crystal; system; theory; remark; minimum bond distance r_min(Al–Al) [Å]; Al-Al bond length (max) [Å]; Al–F(ads) bond length [Å]
clean (111) surface of aluminum; "surface Al atom (bonded to 8 Al, and to F of the adsorbate; level with the adsorbate-free surface's top heavy atom) beside the adsorbed product of the step WF5* → WF4* + F* (earlier: WF6 dissociates at its bond to F), adsorbed at an areal density of 0.91/nm²"; r2SCAN+rVV10; "not fully relaxed in its magnetic state; may be in another magnetic state; the product may have lower forms"; 2.76; 2.97; 1.93